With HSE, we obtain for interstitial H near the interface of HfSiO4 on Si(001) (0.2 Å into the amorphous HfSiO4 from interface 2, the lower (001) face of Si against HfSiO4, bonded to 1 O at charge +1, bonded to 1 Si at charge -1) (remark: one site in one model; this method missed its lab check) an isotropic Si-29 hyperfine coupling of the atom with the most spin (charge state 0) of -231.6 MHz. With r2SCAN+rVV10, we obtain for the reaction Si-O + HF → Si-F + H-O of one molecule with one Si-O bond in amorphous phase of CaMgSi₂O₆ (at one 1.6 Å bond picked for a low transition state, with the attacked Si bonded to 4 O, and the leaving O to 1 Si and 2 Ca at angles of 94° and 134° to the bond, with the molecule beside it, before it reacts) (remark: a learned potential made the glass; other bonds change too) a distance from the attacked Si to the leaving O of 1.60 Å, a distance from the attacked Si to the molecule's F of 3.28 Å, a distance from the molecule's F to the transferred H of 1.13 Å and a distance from the leaving O to the transferred H of 3.95 Å.